Compound  Symmetry  Case  Method  Remark  Energy relative to the P3m1 ordering with 22% unlike pairs [meV per atom]
Mo2STe3  P-6m2  P3m1 order with 12% unlike pairs  LAK  doubtful: it includes the strain energy of another functional's geometry  10.79